Calculated properties

compound; symmetry; system; theory; result
CdZn3S2Se2; R3m, No. 160; under biaxial strain of +2.4% in the (11-20) plane; r2SCAN; "lowest optical phonon at the zone centre (negative if imaginary) 39.66 cm⁻¹; mean electronic relative permittivity 6.015; long-wavelength refractive index (mean over directions) 2.453"
ScNbC2; R-3m, No. 166; -; MACE-MPA-0 (machine-learned potential); lowest optical phonon at the zone centre (negative if imaginary) 171.5 cm⁻¹
MgSn2ZnO4; P4/nmm; -; r2SCAN+D3(BJ); energy of formation -1.64 eV/atom
MoRuGe2; P21; -; PBEsol; volume 14.6 Å³/atom